Simulation summary

* SnInNb [Fdd2, no. 43]: DFT-r2SCAN net magnetization 0.0 μB/atom